At the r2SCAN meta-GGA level, La4Fe (Fdd2) shows an electrons per atom (filled shells, La 5d) of 2.2, a band centre from the Fermi level (filled shells, La 5d) of -1.33 eV, an electrons per atom (filled shells, La 4f) of 0.2, a band centre from the Fermi level (filled shells, La 4f) of -1.41 eV, an electrons per atom (filled shells, Fe 3d) of 7.0 and a band centre from the Fermi level (filled shells, Fe 3d) of -1.95 eV.
At the r²SCAN+rVV10 level, Zr<sub>6</sub>PtBr<sub>15</sub> (Im-3m) shows a mean Bader charge (Pt) of -2.55 e, a mean Bader charge (Zr) of 2.01 e and a mean Bader charge (Br) of -0.64 e.
At the r2SCAN meta-GGA level, Ca2Cu2Ge3 (Cmcm) shows a volume of 18.9 Å³ per atom.
According to r2SCAN meta-GGA, Au<sub>4</sub>La<sub>3</sub>Si<sub>4</sub> (Immm) has a states at Fermi level with spin-orbit coupling of 0.36 per eV per atom.
According to r2SCAN meta-GGA, Ta<sub>3</sub>CSb (Cmcm) has a colour CIELAB (L*) of 76, a colour CIELAB (a*) of 1, a colour CIELAB (b*) of 1 and a colour CIELAB (C*) of 2.
At the r2SCAN meta-GGA level, Sr2PtAuN (P4/mmm) shows a states at Fermi level with spin-orbit coupling of 0.38 per eV per atom.
According to r²SCAN+U+rVV10, VCrKCl<sub>6</sub> (P-31c) has a mean Bader basin volume (K) of 21.6 Å³, a mean Bader basin volume (Cr) of 9.2 Å³, a mean Bader basin volume (V) of 11.1 Å³ and a mean Bader basin volume (Cl) of 30.3 Å³.
At the GW (G₀W₀@r²SCAN) level, Hf<sub>2</sub>Na<sub>5</sub>F<sub>13</sub> (C2/m) shows a theoretical least direct gap of 11.49 eV, a quasiparticle weight at valence top of 0.81, a quasiparticle weight at conduction bottom of 0.90, a theoretical band gap with spin-orbit coupling of 11.47 eV and a theoretical least direct gap with spin-orbit coupling of 11.49 eV.
At the r2SCAN meta-GGA level, ZnPd<sub>8</sub>Fe<sub>2</sub> (C2/m) shows an elastic constant (C44) of 80.1 GPa, an elastic constant (C55) of 38.0 GPa, an elastic constant (C66) of 78.2 GPa, an elastic constant (C15) of -21.1 GPa, an elastic constant (C25) of 4.6 GPa and an elastic constant (C35) of 17.9 GPa.
According to HSE06 hybrid DFT, Ga<sub>3</sub>TlCs<sub>2</sub>F<sub>12</sub> (R-3m) has a theoretical band gap of 6.16 eV.
At the r2SCAN meta-GGA level, AgCu3F7 (P-1) shows a nearest neighbours (Cu–F) of 1.90 Å and a nearest neighbours (Ag–F) of 2.39 Å.
At the r2SCAN meta-GGA level, BaPdPtIn5 (Imm2) shows a formation energy of -0.63 eV per atom.